{"formula": "Co", "sg": "No. 194", "case": "He hopping between interstitial positions, ferromagnetic, at the highest saddle for diffusion along [001], He next to 6 Co", "xc": "RPBE", "remark": "rough, from a coarse k-mesh", "relaxation volume ΔV_rel [Å³]": 7.8}
{"formula": "Al", "sg": "Fm-3m", "case": "Ru-F pair (Ru on Al's site and F off-centre on a vacant Al site), 108-site supercell", "xc": "RPBE on rescaled r²SCAN geometries", "remark": "not checked against measurements; may include binding to the vacancy beside F; may not be converged with the k-mesh; only an order of magnitude, with no vibrational entropy", "log₁₀ Keq for the pairing reaction X + Y ⇌ XY at 100 °C (dilute limit, concentrations normalized per host atom)": 2.0, "log₁₀ Keq for the pairing reaction X + Y ⇌ XY at 400 °C (dilute limit, concentrations normalized per host atom)": 1.4}